{"compound": "formation of cyclo[CCCHCHCHCH]* and H* from cyclo[CCHCHCHCHCH]* on the Ru(10-15) facet", "method": "harmonic transition-state theory on optB88-vdW//rev-vdW-DF2", "remark": "the same calculation in rev-vdW-DF2 missed its lab check on barriers", "log10 kf(200 °C) in s⁻¹": 6.0, "log10 kf(300 °C) in s⁻¹": 7.3, "log10 kf(400 °C) in s⁻¹": 8.2, "log10(k_rev/s⁻¹) at 300 °C, per site at unit coverages": 7.1}
{"compound": "CH2CHCHCHO(a) → CH2CHCHCO(a) + H(a) on the Rh(211) facet", "method": "harmonic transition-state theory on RPBE//rev-vdW-DF2", "log10 kf(200 °C) in s⁻¹": 1.4, "log10 kf(300 °C) in s⁻¹": 3.3, "log10 kf(400 °C) in s⁻¹": 4.7, "log10(k_rev/s⁻¹) at 300 °C, per site at unit coverages": 6.4}
{"compound": "SiHCl3(ads) → SiCl3(ads) + H(ads) on MoSi2(112) (tetragonal, Si termination, F precoverage 16.9 nm⁻²)", "system": "1.24 nm² cell", "method": "harmonic transition-state theory on optB88-vdW//rev-vdW-DF2", "remark": "the same calculation in rev-vdW-DF2 missed its lab check on clean surfaces' barriers; the surface itself rearranges; the layer rearranges into a higher form than its reference, and a lower one may exist; may include a further rebuilding of the surface; further bonds break past the saddle", "log10 kf(200 °C) in s⁻¹": -23.1, "log10 kf(300 °C) in s⁻¹": -16.9, "log10 kf(400 °C) in s⁻¹": -12.6, "log10(k_rev/s⁻¹) at 300 °C, per site at unit coverages": -5.7, "common logarithm of the reaction probability per surface collision from the gas phase at 300 °C, layer blocking not included": -28.6}
{"compound": "reaction AlH3(N(CH3)3)* → AlH2(N(CH3)3)* + H* on Al-terminated θ-CuAl2(001)", "method": "harmonic transition-state theory on optB88-vdW//rev-vdW-DF2", "remark": "the same calculation in rev-vdW-DF2 missed its lab check on barriers", "log10 kf(200 °C) in s⁻¹": 6.5, "log10 kf(300 °C) in s⁻¹": 7.8, "log10 kf(400 °C) in s⁻¹": 8.6, "log10(k_rev/s⁻¹) at 300 °C, per site at unit coverages": 9.5, "log10 of the reaction probability per incident gas molecule at 300 °C": 0.0}
{"compound": "reaction Ni(Me-amd)2* → Ni(Me-amd)* + Me-amd* on Al/Ni-terminated NiAl(110)", "system": "Me-amd: N,N'-dimethylacetamidinate", "method": "harmonic transition-state theory on optB88-vdW//rev-vdW-DF2", "remark": "the same calculation in rev-vdW-DF2 missed its lab check on barriers; the saddle has no imaginary mode on a rigid slab", "log10 kf(200 °C) in s⁻¹": 8.6, "log10 kf(300 °C) in s⁻¹": 9.3, "log10 kf(400 °C) in s⁻¹": 9.8, "log10(k_rev/s⁻¹) at 300 °C, per site at unit coverages": 8.0, "log10 of the reaction probability per incident gas molecule at 300 °C": 0.0}
{"compound": "splitting of an adsorbed C2H2 molecule into 2 CH adspecies on Co(0001)", "method": "harmonic transition-state theory on rev-vdW-DF2", "remark": "this method missed its lab check on barriers", "log10 kf(200 °C) in s⁻¹": 0.8, "log10 kf(300 °C) in s⁻¹": 3.0, "log10 kf(400 °C) in s⁻¹": 4.5, "log10(k_rev/s⁻¹) at 300 °C, per site at unit coverages": 6.5, "log10 of the reaction probability per incident gas molecule at 300 °C": 0.0}
{"compound": "decomposition of adsorbed Al(N(CH3)2)3Cl to adsorbed Al(N(CH3)2)2Cl and adsorbed N(CH3)2 on Al3Ta(110) with Al termination", "method": "harmonic transition-state theory on rev-vdW-DF2", "remark": "this method missed its lab check on barriers; the barrier may be too low, as DFT didn't follow the whole path", "log10 kf(200 °C) in s⁻¹": 10.2, "log10 kf(300 °C) in s⁻¹": 10.7, "log10 kf(400 °C) in s⁻¹": 11.0, "log10(k_rev/s⁻¹) at 300 °C, per site at unit coverages": 1.1}
{"compound": "Al(CH3)F(a) → Al(CH3)(a) + F(a) on the Mo(110) facet", "method": "harmonic transition-state theory on optB88-vdW//rev-vdW-DF2", "remark": "the same calculation in rev-vdW-DF2 missed its lab check on barriers", "log10 kf(200 °C) in s⁻¹": 8.2, "log10 kf(300 °C) in s⁻¹": 9.0, "log10 kf(400 °C) in s⁻¹": 9.6, "log10(k_rev/s⁻¹) at 300 °C, per site at unit coverages": 10.3}
{"compound": "the reaction Al(CH3)2ClF* + TiF3* → Ti(CH3)F3* + Al(CH3)ClF* on Al-terminated Al3Ti(110)", "method": "harmonic transition-state theory on optB88-vdW//rev-vdW-DF2", "remark": "the same calculation in rev-vdW-DF2 missed its lab check on barriers; a lower minimum lies just before the saddle", "log10(kf/s⁻¹) at 200 °C, per site at unit coverages": 0.0, "log10(kf/s⁻¹) at 300 °C, per site at unit coverages": 2.2, "log10(kf/s⁻¹) at 400 °C, per site at unit coverages": 3.7}
{"compound": "O–Si bond cleavage in SiO* to form O* and Si* on Ni-terminated δ-Ni2Si(100) (axis convention b < a < c)", "method": "harmonic transition-state theory on optB88-vdW//rev-vdW-DF2", "remark": "the same calculation in rev-vdW-DF2 missed its lab check on barriers", "log10 kf(200 °C) in s⁻¹": 4.6, "log10 kf(300 °C) in s⁻¹": 6.1, "log10 kf(400 °C) in s⁻¹": 7.1, "log10 of the reaction probability per incident gas molecule at 300 °C": 0.0}
{"compound": "the reaction HN(CH3)2* → N(CH3)2* + H* on Si-terminated ZrSi2(021) (axes c < a < b)", "method": "harmonic transition-state theory on RPBE//rev-vdW-DF2", "log10 kf(200 °C) in s⁻¹": 6.1, "log10 kf(300 °C) in s⁻¹": 7.3, "log10 kf(400 °C) in s⁻¹": 8.2, "log10(k_rev/s⁻¹) at 300 °C, per site at unit coverages": 0.3, "log10 of the reaction probability per incident gas molecule at 300 °C": -8.9}
{"compound": "reaction Si2H6* + I* → SiH3SiH2* + HI* on Si-terminated Mo3Si(110)", "method": "harmonic transition-state theory on r2SCAN+rVV10//rev-vdW-DF2", "remark": "the same calculation in rev-vdW-DF2 missed its lab check on barriers; an adsorbate has partly split", "log10(kf/s⁻¹) at 200 °C, per site at unit coverages": -2.4, "log10(kf/s⁻¹) at 300 °C, per site at unit coverages": 0.5, "log10(kf/s⁻¹) at 400 °C, per site at unit coverages": 2.6, "log10(k_rev/s⁻¹) at 300 °C, per site at unit coverages": 5.0}
{"compound": "fragmentation of surface-bound MoO(NH3)Cl4 into surface-bound MoOCl4 and NH3 on the (001) face of beta-Mo2N terminated by molybdenum and nitrogen", "method": "harmonic transition-state theory on optB88-vdW//rev-vdW-DF2", "remark": "the same calculation in rev-vdW-DF2 missed its lab check on barriers; only an estimate, as no saddle converged; further bonds break past the saddle", "log10 kf(200 °C) in s⁻¹": 10.3, "log10 kf(300 °C) in s⁻¹": 11.1, "log10 kf(400 °C) in s⁻¹": 11.7}
{"compound": "SiCl3I(a) → SiCl3(a) + I(a) on CoSi(100)-Co/Si", "method": "harmonic transition-state theory on RPBE//rev-vdW-DF2", "remark": "the reactant is unbound in this method, so this means little", "log10 kf(200 °C) in s⁻¹": 10.7, "log10 kf(300 °C) in s⁻¹": 11.1, "log10 kf(400 °C) in s⁻¹": 11.3}
{"compound": "the reaction WOF4* → WF4* + O* on Si-terminated tetragonal WSi2(112)", "method": "harmonic transition-state theory on r2SCAN+rVV10//rev-vdW-DF2", "remark": "the same calculation in rev-vdW-DF2 missed its lab check on barriers; a lower path, on which other bonds change too, may exist; only an estimate, as no saddle converged", "log10 kf(200 °C) in s⁻¹": -2.1, "log10 kf(300 °C) in s⁻¹": 0.3, "log10 kf(400 °C) in s⁻¹": 2.0, "log10 of the reaction probability per incident gas molecule at 300 °C": -10.8}
{"compound": "the reaction CH3NCH2* → CH3NCH* + H* on Si-terminated C49-TiSi2(021) (axes a < c < b)", "method": "harmonic transition-state theory on r2SCAN+rVV10//rev-vdW-DF2", "remark": "the same calculation in rev-vdW-DF2 missed its lab check on barriers", "log10 kf(200 °C) in s⁻¹": 7.5, "log10 kf(300 °C) in s⁻¹": 8.5, "log10 kf(400 °C) in s⁻¹": 9.2, "log10(k_rev/s⁻¹) at 300 °C, per site at unit coverages": 5.7, "log10 of the reaction probability per incident gas molecule at 300 °C": 0.0}